crystal; case; theory; remark; result
pair of neutral Na and Ba atoms in vacuum; lowest-energy spin-unrestricted solution found; scalar-relativistic LDA; unlike r2SCAN's; "net unpaired electron count at an internuclear distance of 0.5 Å 3; net unpaired electron count at an internuclear distance of 0.9 Å 1"
pair of neutral Ca and Lu atoms in vacuum; lowest-energy spin-unrestricted solution found; scalar-relativistic r²SCAN; -; "net unpaired electron count at an internuclear distance of 2.2 Å 3; net unpaired electron count at an internuclear distance of 2.4 Å 3; net unpaired electron count at an internuclear distance of 2.6 Å 3"